DFT results

HSE gives an Os substitutional on Ga (OsGa) in beta-Ga2O3 (C2/m, no. 12) (charge +2, spin 3/2, on the Ga site with 6 O at a mean 2.00 Å, about Cs symmetry, nucleus: Ga with 6 O at 1.90 to 2.19 Å, 3.17 Å from the atom with the most spin, mean of 2 alike) an e²qQ/h for ⁶⁹Ga of 13.6 MHz, an EFG asymmetry parameter η of 0.75, a local spin population from Voronoi analysis of 0.007 electrons, a PAW-sphere s spin population of the atom of 0.003 electrons, a N_p↑ − N_p↓ in the atom's PAW sphere of 0.004 electrons and an integrated d spin density inside the atomic PAW sphere of 0.001 electrons. r2SCAN on HSE06 geometries gives Ga on Al's site next to Y on Al's site in alpha-Al2O3 (R-3c) (charge -1, spin 1/2, about C1 symmetry, nucleus: Ga with 4 O at 1.88 to 2.23 Å, part of the defect and with the most spin) (remark: this charge is never the stable one; the sign means little, as η is near 1) an e²qQ/h for ⁶⁹Ga of 28.7 MHz. DD-PBE0 on HSE06 geometries predicts that a K substitutional on Ga (KGa) in GaN (charge 0, spin 1, about Cs symmetry, nucleus: Ga with 4 N at 1.92 to 1.94 Å, 1.94 Å from the atom with the most spin, mean of 2 alike) has an e²qQ/h for ⁶⁹Ga of 15.5 MHz and a local spin population from Voronoi analysis of -0.007 electrons. DD-PBE0 on HSE06 geometries predicts that a Ga–Ga defect pair (GaTi–GaTi) in rutile TiO2 (charge -1, spin 1/2, about C2 symmetry, nucleus: Ga with 6 O at 1.93 to 2.04 Å, part of the defect, 2.04 Å from the atom with the most spin, mean of 2 alike) (remark: this charge is never the stable one) has an e²qQ/h for ⁶⁹Ga of -10.5 MHz and a local spin population from Voronoi analysis of -0.006 electrons. PBEsol on HSE06 geometries predicts that Ga on Mg's site next to N on O's site in MgO (Fm-3m) (charge -1, spin 1/2, about C4v symmetry, nucleus: Ga with 1 N at 1.90 Å and 4 O at 2.22 Å, part of the defect and with the most spin) (remark: this charge is never the stable one) has an e²qQ/h for ⁶⁹Ga of -54.5 MHz and a local spin population from Voronoi analysis of 0.312 electrons.